DFT results

| Formula | Symmetry | Case | Method | Remark | Initial-state chemical shift of the S 2p binding energy with respect to the defect-free host, averaged over 3 atoms located 2.5 Å from the center of the defect [eV] | Initial-state chemical shift of the Mo 3d binding energy with respect to the defect-free host, averaged over 2 atoms located 2.5 Å from the center of the defect [eV] | Average initial-state S 2p core-level shift (CLS, binding-energy scale) from pristine bulk for 2 atoms in the shell 3.4 Å from the defect center, lower in value of the shell's 2 environments [eV] | Initial-state ΔEB(S 2p) w.r.t. perfect crystal (avg. of 2 atoms at r = 3.4 Å from defect center, higher-valued of 2 site types at this r) [eV] | Initial-state chemical shift of the molybdenum 3d binding energy for one atom 3.4 Å from the centre of the defect, referenced to the perfect lattice [eV] | Initial-state chemical shift of the S 2p binding energy with respect to the defect-free host, averaged over 2 atoms located 4.0 Å from the center of the defect [eV] |
|---|---|---|---|---|---|---|---|---|---|---|
| molybdenite (molybdenum(IV) sulfide) | P63/mmc | Re–P defect pair (ReMo–PS), 2H structure, lattice parameters fixed at measured values, net charge 0 | DFT-r2SCAN | such values missed their lab check, which had only other elements | 0.25 | -0.24 | -0.02 | 0.23 | 0.07 | -0.06 |